Simulation summary

Formula  Symmetry  Functional  Density of states within about 0.2 eV of the Fermi level [states/eV per atom]
monoclinic Co1 Ge2 Pd1 Pt2 Si2  No. 6  AM05  0.295